Calculated properties

Compound  Case  Theory  Remark  Result
t-HfO2:Mn (P42/nmc) with 3.12% Mn on the cation sublattice and 1.56% charge-compensating V_O on the O sublattice  stress-free, one quasi-random Hf31MnO63 cell  r²SCAN+rVV10  the cell is held, and may deform if free  effective polar-mode frequency 141 cm⁻¹
wurtzite-type AlN with lithium substituted on 12.5% and tantalum on 12.5% of the cation sites  stress-free, one quasi-random Al36Li6Ta6N48 cell  r²SCAN+rVV10  the gap is narrow, which makes responses unsure  effective polar phonon frequency perpendicular to c 565 cm⁻¹; effective polar phonon frequency along the c axis 406 cm⁻¹
tetragonal (P42/nmc) ZrO2 with Sc on 6.25% of the cation sites and V on 6.25% of the cation sites  stress-free, one quasi-random Zr28Sc2V2O64 cell  r²SCAN+rVV10  the cell is held, and may deform if free  effective polar-mode frequency 233 cm⁻¹